Simulation summary

| compound | space group | case | method | remark | result |
|---|---|---|---|---|---|
| PtTe5 | P2/m, No. 10 | - | r2SCAN+rVV10 | - | field gradient Vzz (Pt) 2.43 ×10²¹ V/m²; field gradient's asymmetry (Pt) 0.55 |
| BiCsF6K | P-31c, No. 163 | - | DFT (r2SCAN) | - | electron density of states mass 12 m_e; effective density of conduction states at 300 K 1e+21 per cm³; distance to the next conduction band of its spin 0.00 eV; hole density of states mass 21 m_e; effective density of valence states at 300 K 2.4e+21 per cm³ |
| CuGa3Ir | C2/m, No. 12 | 193Ir nuclear gamma resonance (NGR) spectrum | DFT (r2SCAN) | - | quadrupole splitting (Ir) 0.93 mm/s; field gradient Vzz (Ir) 6.05 ×10²¹ V/m²; field gradient's asymmetry (Ir) 0.04 |
| BaMg5Sb4 | P-3m1, No. 164 | hole transport | r2SCAN with spin–orbit coupling | The undoped crystal's own electrons and holes change the coefficient by 10 μV/K or more up to 10¹⁸ per cm³ at 600 K and up to 10¹⁹ at 900 K, and the second set's often at heavier doping and lower temperature too. Those values, of which some even have their sign reversed, hang on the gap, and on giving electrons and holes the same relaxation time. r2SCAN usually makes a gap too narrow. HSE06 gives these bands a gap of 0.65 eV | Seebeck coefficient at 900 K (doping 1e+18 per cm³) -36 μV/K |
| BaFO4Ru | P-1, No. 2 | - | r2SCAN shifted to the HSE06 gap | - | refractive index at 589 nm (at 50° from c) 1.86; refractive index at 589 nm (at 23° from b) 2.11; refractive index at 589 nm (at 32° from a) 2.23 |
| Ag2IrO6Sr2 | C2/m, No. 12 | - | r2SCAN with spin–orbit coupling | - | magnetic anisotropy constant 8.81 MJ/m³; magnetic anisotropy energy 11 meV per magnetic atom |
| AgCl4I2 | Imm2, No. 44 | - | DFT (r2SCAN) | - | mean spins with what they induce (Ag) 0.12 μB |
| SrGeSe2 | Pmc21 | - | HSE06 with spin–orbit coupling | - | undoped Seebeck coefficient (a, 600 K) 22 μV/K |
| Nb2O5 | P1 | Mo on Nb's site, site 1a at 0.71 0.47 0.0 | r2SCAN with HSE06 band edges | further charges may be stable | transition level below conduction band (+1/0) 0.46 eV |
| BaF6Tc | R-3, No. 148 | - | r2SCAN with spin–orbit coupling | - | magnetic anisotropy constant -1.28 MJ/m³; magnetic anisotropy energy -0.91 meV per magnetic atom |
| Ca2LaPt | Cmcm, No. 63 | - | DFT (r2SCAN) | - | field gradient Vzz (La) 3.98 ×10²¹ V/m² |
| Ag5Co3F12 | P-62m, No. 189 | - | DFT (r2SCAN) | - | Curie temperature 13 K; mean field temperature 28 K; Curie Weiss temperature 28 K; magnon bandwidth 8.1 meV; spin wave stiffness 7.2 meV Å²; exchange stiffness 0.11 pJ/m |